Calculations on Ga<sub>3</sub>Al<sub>3</sub>P<sub>2</sub>Sb<sub>4</sub> [P3m1] (+0.75% uniaxial strain along [11-20]) with r²SCAN yield an E<sub>strained</sub> − E<sub>unstrained</sub> of 0.326 meV/atom and a uniaxial stress σ (positive in tension) of 0.630 GPa.
With PBEsol+D3(BJ), we obtain for orthorhombic SiS<sub>2</sub> [Ibam] (-2.25% uniaxial strain along [010]) (remark: doubtful: it relaxed to a cell whose proportions differ from the given one's by over 8%) an E<sub>strained</sub> − E<sub>unstrained</sub> of 0.242 meV/atom and a uniaxial stress σ (positive in tension) of -0.128 GPa.
With r²SCAN, we obtain for monoclinic Cu<sub>2</sub>GeS<sub>3</sub> (+1% biaxial strain in the (010) plane) an E<sub>strained</sub> − E<sub>unstrained</sub> of 1.731 meV/atom and a mean in-plane stress (negative in compression) of 1.502 GPa.
Calculations on rutile SnO2 [P42/mnm] (-1% biaxial strain in the (110) plane) with PET-OMat-S+D3(BJ) (machine-learned potential) yield an E<sub>strained</sub> − E<sub>unstrained</sub> of 3.883 meV/atom and a mean in-plane stress (negative in compression) of -5.113 GPa.
With r²SCAN, we obtain for Ga2PAs [P3m1] (+3.38% shear strain between [11-20] and [1-100]) an E<sub>strained</sub> − E<sub>unstrained</sub> of 4.061 meV/atom and a shearing stress (τ) of 1.792 GPa.
With GGA-PBEsol, we obtain for SiO<sub>2</sub> [P2<sub>1</sub>/c] (-1.5% biaxial strain in the (100) plane) an E<sub>strained</sub> − E<sub>unstrained</sub> of 0.305 meV/atom.
Calculations on AlB<sub>2</sub>N<sub>3</sub> [Cm] (-2% uniaxial strain along [100]) with rev-vdW-DF2 yield an E<sub>strained</sub> − E<sub>unstrained</sub> of 2.745 meV/atom and a uniaxial stress σ (positive in tension) of -4.921 GPa.
With r²SCAN, we obtain for MgHg5Se4Te2 [P3m1] (-2% biaxial strain in the (0001) plane) an E<sub>strained</sub> − E<sub>unstrained</sub> of 6.108 meV/atom and a mean in-plane stress (negative in compression) of -1.586 GPa.
With GGA-PBEsol, we obtain for perovskite KZnF<sub>3</sub> [Pm-3m] (-1.5% biaxial strain in the (001) plane) an E<sub>strained</sub> − E<sub>unstrained</sub> of 3.513 meV/atom and a mean in-plane stress (negative in compression) of -2.456 GPa.
With WC, we obtain for Ca<sub>2</sub>Si [Fm-3m] (+3% uniaxial strain along [001]) an E<sub>strained</sub> − E<sub>unstrained</sub> of 6.528 meV/atom and a uniaxial stress σ (positive in tension) of 2.341 GPa.
Calculations on alpha-Ga2O3 [R-3c] (+3% biaxial strain in the (10-10) plane) with r²SCAN yield an E<sub>strained</sub> − E<sub>unstrained</sub> of 20.24 meV/atom and a mean in-plane stress (negative in compression) of 10.91 GPa.
With GFN1-xTB (tight binding), we obtain for Ga3BP4 [P-4m2] (+1.5% biaxial strain in the (001) plane) an E<sub>strained</sub> − E<sub>unstrained</sub> of 3.549 meV/atom and a mean in-plane stress (negative in compression) of 1.867 GPa.
Calculations on Ca<sub>3</sub>SeC<sub>3</sub> [Cmmm] (+1.5% uniaxial strain along [010]) with MS1 yield an E<sub>strained</sub> − E<sub>unstrained</sub> of 2.317 meV/atom and a uniaxial stress σ (positive in tension) of 2.450 GPa.
Calculations on HgZn<sub>4</sub>Se<sub>2</sub>Te<sub>3</sub> [R3m] (-2.4% uniaxial strain along [11-20]) with Hartree-Fock yield an E<sub>strained</sub> − E<sub>unstrained</sub> of 3.588 meV/atom and a uniaxial stress σ (positive in tension) of -1.607 GPa.
Calculations on PtS<sub>2</sub> [P6<sub>3</sub>mc] (+1.6% biaxial strain in the (0001) plane, other dimensions held) with rev-vdW-DF2 yield an E<sub>strained</sub> − E<sub>unstrained</sub> of 6.413 meV/atom and a mean in-plane stress (negative in compression) of 3.567 GPa.
With SevenNet-l3i5 (machine-learned potential), we obtain for CsAuF<sub>6</sub> [R-3] (-3% biaxial strain in the (10-10) plane) an E<sub>strained</sub> − E<sub>unstrained</sub> of 2.791 meV/atom and a mean in-plane stress (negative in compression) of -0.781 GPa.
Calculations on SrThBr<sub>6</sub> [R-3] (+2% biaxial strain in the (0001) plane) with PET-OMat-S+D3(BJ) (machine-learned potential) yield an E<sub>strained</sub> − E<sub>unstrained</sub> of 2.074 meV/atom and a mean in-plane stress (negative in compression) of 0.421 GPa.
Calculations on KNaTl<sub>2</sub>I<sub>4</sub> [P2/m] (-1.5% uniaxial strain along [100]) with GGA-PBEsol yield an E<sub>strained</sub> − E<sub>unstrained</sub> of 0.318 meV/atom and a uniaxial stress σ (positive in tension) of -0.171 GPa.
With PET-MAD-S 1.6 (machine-learned potential), we obtain for Ta2TiCo9 [P-3m1] (+3% biaxial strain in the (0001) plane) an E<sub>strained</sub> − E<sub>unstrained</sub> of 30.66 meV/atom and a mean in-plane stress (negative in compression) of 13.45 GPa.
Calculations on Rb2Ca2SbBi [P4mm] (+3% uniaxial strain along [100], other dimensions held) with DFT-LDA yield an E<sub>strained</sub> − E<sub>unstrained</sub> of 4.052 meV/atom and a uniaxial stress σ (positive in tension) of 1.173 GPa.
With vdW-DF-cx, we obtain for Ag<sub>3</sub>Tl<sub>2</sub>BiO<sub>6</sub> [C2/m] (+1.6% biaxial strain in the (100) plane, other dimensions held) an E<sub>strained</sub> − E<sub>unstrained</sub> of 6.182 meV/atom and a mean in-plane stress (negative in compression) of 3.482 GPa.
With DFT-LDA, we obtain for ZnMoN<sub>2</sub> [P6<sub>3</sub>/mmc] (-1.5% biaxial strain in the (10-10) plane) an E<sub>strained</sub> − E<sub>unstrained</sub> of 7.816 meV/atom and a mean in-plane stress (negative in compression) of -8.971 GPa.
Calculations on ordered Sc<sub>0.5</sub>Al<sub>0.5</sub>N [I4<sub>1</sub>/amd] (-4.5% biaxial strain in the (110) plane, other dimensions held) with r²SCAN+rVV10 yield an E<sub>strained</sub> − E<sub>unstrained</sub> of 89.61 meV/atom and a mean in-plane stress (negative in compression) of -35.04 GPa.
Calculations on Ba<sub>2</sub>AuIn<sub>3</sub> [Cm] (-3% biaxial strain in the (001) plane) with CHGNet 0.3.0 (machine-learned potential) yield an E<sub>strained</sub> − E<sub>unstrained</sub> of 3.501 meV/atom and a mean in-plane stress (negative in compression) of -0.574 GPa.